| compound | symmetry | case | theory | remark | result | experiment |
|---|---|---|---|---|---|---|
| orthorhombic Hg5S2Te3 | Imm2 | - | N12 | - | calculated band gap 0.0 eV | - |
| tetragonal InRu3Si2 | P4/mmm | - | LDA | - | density of states within about 0.2 eV of the Fermi level 0.541 states/eV per atom | - |
| monoclinic GaIn5As2P2Sb2 | C2 | - | N12 | - | volume 28 Å³ per atom | - |
| orthorhombic Hg4Se3S | Amm2 | under uniaxial strain of -3% in the [010] direction | r2SCAN | without LO-TO splitting | top optical phonon 233 cm⁻¹ | - |
| SrTa2S4O2 | C2 | - | r²SCAN+D3(BJ) | doubtful: it includes the strain energy of another functional's geometry | energy of formation -2.1 eV per atom | - |
| trigonal Pt2LaCaAs2 | P-3m1 | - | optB88-vdW | without LO-TO splitting | top optical phonon 210 cm⁻¹ | - |
| NbCo3 | Fmmm | - | PBEsol+SOC | - | net moment 0.6 μB per atom | NbCo3 (C15, Fd-3m): saturation moment per atom 0.128 μB |
| tetragonal Ca4CsAs3 | P4/mmm | - | PET-OMAD-S (machine-learned potential) | - | volume 35 Å³ per atom | - |
| monoclinic MoBa3O6 | C2/m | under biaxial strain of -1% in the (010) plane | PBEsol | - | volume 16 Å³ per atom | - |
| orthorhombic ZrHf3C2N2 | Cmmm | - | LAK | doubtful: it includes the strain energy of another functional's geometry | energy of formation -1.5 eV per atom | - |
| rhombohedral Al4Ag | R-3m | under uniaxial strain of -1% in the [11-20] direction | r2SCAN | - | lattice constant c 34.12 Å; density 4.440 g/cm³; mean distance to the nearest neighbour 2.807 Å; shortest distance from Ag to its first shell of neighbours 2.814 Å; longest distance from Ag to its first shell of neighbours 2.872 Å; mean transverse strain 0.342 % | - |
| tetragonal CuAu5 | P4/mmm | - | PBEsol | without LO-TO splitting | top optical phonon 200 cm⁻¹ | - |